Calculations on L10 RhTi (+3% uniaxial strain parallel to [001]) with rSCAN yield an average electron speed at the Fermi level of 3.690 10⁵ m/s.
With DFT-r2SCAN, we obtain for hcp titanium (shear strain of +2.25% between the [0001] and [11-20] directions) an average electron speed at the Fermi level of 2.977 10⁵ m/s, a strain-induced change in total energy of 1.469 meV atom⁻¹ and a shear stress of 1.163 GPa.
Calculations on SnNiAuAg (space group P3m1) (at p = 5 GPa) with DFT-PBEsol (remark: doubtful) yield an average electron speed at the Fermi level of 5.884 10⁵ m/s.
With DFT-PBEsol, we obtain for L12 SnNi3 an average electron speed at the Fermi level of 1.506 10⁵ m/s.
With r2SCAN+D3(BJ), we obtain for iridium oxide (IrO2) (space group R-3m) an average electron speed at the Fermi level of 2.403 10⁵ m/s.
Calculations on ZrPo (space group P63/mmc) (+1% uniaxial strain along [1-100]) with DFT (LDA) (remark: doubtful) yield an average electron speed at the Fermi level of 3.146 10⁵ m/s.
With r2SCAN+D3(BJ)-ATM, we obtain for PtPd2Yb (space group P4/mmm) (-1.6% equibiaxial strain in (001)) an average electron speed at the Fermi level of 0.728 10⁵ m/s, a strain-induced change in total energy of 5.483 meV atom⁻¹ and a mean biaxial stress (tension positive) of -3.134 GPa.
Calculations on ordered Mg0.5Zn0.5Ag (space group P4/mmm) with DFT (LDA) (remark: doubtful) yield an average electron speed at the Fermi level of 12.68 10⁵ m/s.
With AM05, we obtain for IrLa2Ba (space group R-3m) (+0.5% equibiaxial strain in (0001)) (remark: doubtful) an average electron speed at the Fermi level of 2.922 10⁵ m/s.
Calculations on RhSrBaGe (space group R3m) with DFT-PBEsol (remark: doubtful) yield an average electron speed at the Fermi level of 2.001 10⁵ m/s.
With DFT-HSE06, we obtain for CuAg (space group P4/mmm) (remark: doubtful) an average electron speed at the Fermi level of 15.29 10⁵ m/s.
Calculations on MgAl (space group C2/m) (on the lattice of MgGa) with vdW-DF-cx (remark: doubtful) yield an average electron speed at the Fermi level of 10.63 10⁵ m/s.
With DFT-r2SCAN, we obtain for SnHf2 (space group I4/mmm) ((001)-plane biaxial strain: +3%, cell clamped out of plane) an average electron speed at the Fermi level of 3.573 10⁵ m/s, a strain-induced change in total energy of 31.78 meV atom⁻¹ and a mean biaxial stress (tension positive) of 7.300 GPa.
Calculations on Hf2OsIn (space group P4/mmm) (on the lattice of Hf2FeIn) with DFT (LDA) (remark: doubtful) yield an average electron speed at the Fermi level of 3.032 10⁵ m/s.
With DFT (LDA), we obtain for CoIr2Zr (space group P4/mmm) (-3.6% equibiaxial strain in (100)) an average electron speed at the Fermi level of 4.004 10⁵ m/s, a strain-induced change in total energy of 54.32 meV atom⁻¹ and a mean biaxial stress (tension positive) of -18.40 GPa.
Calculations on ScWB2 (space group Amm2) (on the lattice of TiWB2) with DFT-PBEsol (remark: doubtful) yield an average electron speed at the Fermi level of 5.099 10⁵ m/s.
Calculations on palladium monotelluride (PdTe) (space group F-43m) with AM05 (remark: doubtful) yield an average electron speed at the Fermi level of 7.253 10⁵ m/s.
Calculations on titanium tritelluride (TiTe3) (space group P4/mmm) with DFT-r2SCAN (remark: doubtful) yield an average electron speed at the Fermi level of 7.813 10⁵ m/s.
Calculations on L12 AuPd3 with DFT-PBEsol yield an average electron speed at the Fermi level of 2.842 10⁵ m/s.
With DFT-HSE06, we obtain for Np (space group P4/nmm) (+3% biaxial strain in the (001) plane, other dimensions held) (remark: doubtful) an average electron speed at the Fermi level of 2.812 10⁵ m/s.
With DFT-PBEsol, we obtain for CsCl-type AlIr (+3% uniaxial strain parallel to [110]) an average electron speed at the Fermi level of 3.669 10⁵ m/s, a strain-induced change in total energy of 11.85 meV atom⁻¹ and a σ_uniaxial (tensile > 0) of 9.191 GPa.
With optB86b-vdW, we obtain for Ni3Cr (space group Pmmm) (+1% equibiaxial strain in (001)) an average electron speed at the Fermi level of 2.425 10⁵ m/s and a largest atomic spin magnetic moment of 0.000 μB.
Calculations on SiPd2 (space group I4/mmm) (shear strain of +3.38% between the [100] and [001] directions) with DFT (LDA) (remark: doubtful) yield an average electron speed at the Fermi level of 7.642 10⁵ m/s.
Calculations on MnNi2Li (space group Fm-3m) with DFT-r2SCAN yield an average electron speed at the Fermi level of 4.567 10⁵ m/s, a spin polarisation in the vicinity of the Fermi level of -11.51 %, a Voigt–Reuss–Hill shear modulus of 56.55 GPa, a Hill Young's modulus E_H of 145.8 GPa, a C11 of 155.7 GPa and a C12 of 95.24 GPa.